bare W(110) slab, reaction HfCl4 → HfCl3* + Cl* at a full inhibitor layer of pentanenitrile (bound by BuCN → C5H8N* + ½ H2; 2.7 per nm²), 1.48 nm² cell, gas at 10 Pa by transition-state theory on optB88-vdW//r2SCAN+rVV10 (remark: not checked against measurements; from a constrained structure, not a true saddle; the product can fall back, so it assumes a further step that takes 1 s; the top may be a constrained point on the way into the layer; with estimated vibrations) → log10 of the net rate per site in s⁻¹, ignoring competing reactions (150 °C) -5.5, log10 of the net rate per site in s⁻¹, ignoring competing reactions (250 °C) -7.1, log10 of the net rate per site in s⁻¹, ignoring competing reactions (350 °C) -8.2
amorphous SiO2 film surface with an areal OH density of 4.1/nm², reaction O-[C5H13O2Si]* + Mo(NtBu)2(NMe2)2 → O-Mo(NtBu)2(NMe2)* + [C5H13O2Si]NMe2 (Mo(NtBu)2(NMe2)2 = bis(tert-butylimido)bis(dimethylamido)molybdenum) at a full inhibitor layer of trimethoxy(propyl)silane (bound by Si(nPr)(OMe)3 + H* → SiC5H13O2* + CH4O; 2.8 per nm²), less one molecule per cell,, 1.45 nm² cell, gas at 10 Pa by transition-state theory on optB88-vdW//r2SCAN+rVV10 (remark: not checked against measurements; an unconfirmed saddle; one patch of a glass that a learned potential made; the separated products may be too high; the slab has a lower form; with estimated vibrations) → log10 of the net rate per site in s⁻¹, ignoring competing reactions (150 °C) -20.2, log10 of the net rate per site in s⁻¹, ignoring competing reactions (250 °C) -17.4, log10 of the net rate per site in s⁻¹, ignoring competing reactions (350 °C) -15.6